{"compound": "MgCdZnSeS₂", "space_group": "C2", "method": "DFT (r2SCAN)", "density [g/cm³]": 4.063, "mean distance to the nearest neighbour [Å]": 2.436, "lattice constant a [Å]": 5.714, "lattice constant b [Å]": 17.28, "lattice constant c [Å]": 5.716, "β of the conventional cell [°]": 90.10}
{"compound": "ordered ZnS₀.₅Te₀.₅", "space_group": "P3m1", "method": "sX-LDA", "calculated smallest direct gap [eV]": 0.947}